Simulation summary

Compound & Symmetry & Functional & Atomic volume [Å³/atom] \\
\hline
Pb2Be(BO3)2 & No. 5 & r2SCAN+rVV10 & 13.6 \\
K2SeO3 & No. 164 & GGA-PBE & 20.3 \\